Calculated properties

Formula; Symmetry; System; experimental value; Theory; Valence band maximum below the vacuum level [eV]
NiAs-type BaO; P63/mmc; (11-24) surface; BaO (Fm-3m): ionisation energy 5 eV (photoemission threshold); r²SCAN; 3.14
Lu2Mo3O12; P-421m; (201) surface; -; r²SCAN; 7.63
BeAl₂SnN₄; No. 7; (010) face; -; r²SCAN; 5.85
CsSc9Hf5S24; P2/m; (001) surface; -; r²SCAN+rVV10; 5.05
epsilon-Bi₂O₃; -; (110) face; -; r²SCAN; 5.29
Ag₂Hg₂InV₃O₁₂; No. 9; (010) face; -; r²SCAN; 6.60
Tl₃LuIn₂Se₆; No. 12; (001) face; -; r²SCAN+rVV10; 4.26
AsPSe₃; No. 14; (102) face; -; r²SCAN+D4; 5.55
wurtzite AlAs; No. 186; (101̄0) face; AlAs (F-43m): ionisation energy 6 eV; r²SCAN+rVV10; 5.60
ZnAl₂SnAs₄; No. 121; (102) face; -; r²SCAN+rVV10; 5.38
TiTa(PO₄)₃; No. 148; (011̄2) face; -; r²SCAN; 8.69
Sr3(BO3)2; R-3c; (0001) surface; -; r²SCAN; 4.74
CsTh₂P₃; No. 164; (0001) face; -; r²SCAN; 1.63
BiAuO₃; No. 57; (110) face; -; r²SCAN; 5.10
MnHfO3; R-3; (0001) surface; -; r²SCAN+U; 4.91
BaAg₂GeS₄; No. 40; (100) face; -; r²SCAN+rVV10; 4.04
Li₈GeO₆; No. 185; (101̄0) face; -; r²SCAN; 4.62
NiAs-type MgS; No. 194; (112̄4) face; -; r²SCAN; 5.60
YCuTe₂; No. 164; (0001) face; -; r²SCAN+rVV10; 5.73
AgAu₂NbTe₄; No. 111; (001) face; -; r²SCAN+rVV10; 4.18
Mg₄CdO₅; No. 87; (001) face; -; r²SCAN; 4.89
CuCrO₄; No. 63; (010) face; -; r²SCAN+U+rVV10; 8.46
Ba₄Al₆O₁₂Te; No. 217; (110) face; -; r²SCAN; 4.15
LaGeSe₃; No. 14; (100) face; -; r²SCAN+D4; 5.30
Fe₂Cr₃O₁₂; No. 15; (001) face; -; r²SCAN+U+rVV10; 8.20
In₁₄CrGe₆S₂₈; No. 2; (001) face; -; r²SCAN; 4.81
AlHfF7; Pnma; (110) surface; -; r²SCAN; 10.17
Sr3SnTe4; R-3m; (0001) surface; -; r²SCAN; 5.12
K3Na3Bi7Te14; R-3; (01-15) surface; -; r²SCAN+rVV10; 4.76
Rb₂AgVTe₄; No. 70; (001) face; -; r²SCAN+rVV10; 4.14
NaBiTe2; Fd-3m; (100) surface; -; r²SCAN+rVV10; 5.08
YSnI₅; No. 12; (001) face; -; r²SCAN; 6.18